Task: estimate the CAM-B3LYP result for Sr<sub>2</sub>YO<sub>3</sub>F (P4/nmm, #129).
Answer: calculated lowest direct band-gap energy E<sub>dir</sub> 7.642 eV